Q: What does PET-OMAD-S (machine-learned potential) give for a (10-10) slab of trigonal Pt<sub>3</sub>SeTe<sub>5</sub> (P31m, trigonal) (12.1 Å thick film)?
A: The surface formation energy is 0.96 J/m2.

Q: What does DFT (r2SCAN) give for the (0001) surface of CoNi3Cu2 (P-3m1) (6.1 Å film)?
A: The surface formation energy is 2.25 J/m2.